Calculated properties

Task: estimate the TASK on r2SCAN geometries result for α-Ga2O3 (R-3c) with Sb on 3.12% of the Ga sites (1.3×10²¹ cm⁻³) (periodic array of neutral dopants, at the undoped r2SCAN lattice, no spin-orbit coupling) (remark: not checked against measurements).
Answer: mean energy of the Sb p level in the conduction band above the valence band edge 7.23 eV, bottom of the Sb p level in the conduction band (above the valence band edge) 7.02 eV, top of the antimony p level in the conduction band, referenced to the valence band top 7.39 eV, fractional occupation of the Sb p level in the CB 0.0 % and share on Sb of the Sb p level in the conduction band 37 %